Mo(110) surface carrying 4.8 adsorbed sulfur atoms per nm², with no termination before adsorption, 0.84 nm² cell / r2SCAN+rVV10 (remark: from a provisional projection) / mean ICOHP of the intact Mo–Mo back bonds before modification, for surface Mo bonded to 1 S of the added atoms -2.27 eV / mean ICOHP of the intact Mo–Mo back bonds after modification, for surface Mo bonded to 1 added S -2.12 eV